* a-Sb$_{25}$Te$_{75}$ (at.%): a learned potential ρ 6.076 g/cm3, number density 29.01 atoms/nm³, average coordination number 3.124